First-principles data

We ran r2SCAN with HSE06's opening on the amorphous-SiO2/mostly crystalline HfO2 interface with an oxide layer of Be and Ra in a 50:50 ratio (remark: a learned potential made the glass) and found that its theoretical slab gap is 4.794 eV. When B in place of Si at the interface of NiSi(100) on Si(111) (1.3×10¹⁴ per cm²) is calculated with r2SCAN (remark: a nearly equal site gives another shift; the contact is strongly strained; the reference site may not be converged; an idealized interface; this method failed its lab check), the segregation energy (from the interior of Si) is -0.60 eV, the segregation energy (from the interior of NiSi) is -1.10 eV and the partition energy (inside NiSi less inside Si) is 0.50 eV. We ran r2SCAN+rVV10 with HSE06 band edges on the HfO2(001) (tetragonal zirconia type)/W(110) interface and found that its electron barrier is 2.10 eV. We ran r2SCAN+rVV10 on a cubic V3Ge(100)/hexagonal LaBr3(11-20) stack and found that its shortest distance across is 2.43 Å and its interface dipole is -0.22 eV. We ran r2SCAN+rVV10 on a 1T'-MoTe2(001)/tetragonal Na2HgO2(001) stack and found that its shortest distance across is 3.13 Å and its interface dipole is 1.07 eV. When P42/mnm IrO2(100) on Cmc21 Si2N2O(010) is calculated with r2SCAN+rVV10, the shortest distance across is 1.66 Å and the interface dipole is -0.10 eV. We ran a dielectric-dependent hybrid + spin-orbit coupling on the β-Al0.5Ga1.5O3/β-Al1.25In0.25Ga0.5O3 heterojunction, strained to β-Ga2O3 (−201) (remark: this method failed a lab check: barrier for holes) and found that its hole barrier from the first layer into the second is 0.106 eV. When a Ta3Sb contact on In2AsP(001) is calculated with r2SCAN, the interface energy is 0.37 J/m². When a film of orthorhombic Rb2S3(110) on cubic Si(111) is calculated with r2SCAN+rVV10 with HSE06 band edges, the valence offset (film less substrate) is -0.78 eV and the conduction offset (film less substrate) is 0.50 eV. When a Ca5Ge3 contact on Si(001) is calculated with r2SCAN, the interface energy is 0.16 J/m². We ran r2SCAN+rVV10 on R32 Ga7Te10(01-12) on P63mc CdBr2(0001) [4H polytype] and found that its work of separation is 0.07 J/m², its shortest distance across is 3.28 Å and its interface dipole is 0.54 eV. We ran r2SCAN+rVV10 with HSE06 band edges on the rock salt-structured MgO(110)/Ir(111) interface and found that its electron barrier is 3.37 eV.